Task: estimate the PET-MAD-S 1.6 (machine-learned potential) result for AuAg2Sb (space group P-3m1).
Answer: lowest optical phonon at the zone centre (negative if imaginary) 17.49 cm⁻¹

Task: estimate the PET-OMat-S (machine-learned potential) result for K4BeSb2 (space group R-3m, No. 166).
Answer: lowest optical phonon at the zone centre (negative if imaginary) 27.36 cm⁻¹